Simulation summary

zinc-blende gallium arsenide, S_{As}-C_{As} complex, charge 0, atom: S with 4 Ga at 2.45 to 2.69 Å, part of the defect by r²SCAN ΔSCF (remark: such values missed their lab check, which had only other elements; one k-point can split like atoms by about 0.3 eV) → S 2p binding energy minus that of sulfur substituting for arsenic in charge state +1 -0.38 eV, initial-state term of ΔEB(S 2p) (reference: S on the As site, defect charge +1) -0.38 eV, final-state screening term in ΔEB(S 2p) relative to S_As(q = +1) 0.00 eV
w-aluminum nitride, S_{N}-B_{Al} complex, charge +1, atom: S with 1 B at 2.06 Å and 3 Al at 2.23 to 2.26 Å, part of the defect by r²SCAN ΔSCF (remark: such values missed their lab check, which had only other elements) → S 2p binding energy minus that of sulfur substituting for nitrogen in charge state +1 -0.14 eV, initial-state term of ΔEB(S 2p) (reference: S on the N site, defect charge +1) 0.01 eV, final-state screening term in ΔEB(S 2p) relative to S_N(q = +1) -0.15 eV
monoclinic hafnium oxide, S_{O}-La_{Hf} complex, charge -1, on the O site with 3 Hf at 2.04 to 2.14 Å, atom: S with 4 Hf at 2.40 to 3.21 Å, 9 O at 2.64 to 3.08 Å and 1 La at 2.76 Å, part of the defect by HSE06 ΔSCF on r²SCAN geometries (remark: such values missed their lab check, which had only other elements) → S 2p binding energy minus that of sulfur substituting for oxygen in charge state 0 -0.32 eV